Task: estimate the RPBE on rescaled r2SCAN geometries result for a F_i center in MoN (molybdenum mononitride) [Pnma, #62] (1 bar F2 atmosphere, in the absence of compound formation) (remark: not checked against measurements; the defect's cell may have distorted, which slightly raises its energy).
Answer: log10 of the fluorine solubility (atoms per host atom) at 100 °C -33.4, log10 of the fluorine solubility (atoms per host atom) at 400 °C -20.8 and log10 of the fluorine solubility (atoms per host atom) at 800 °C -14.9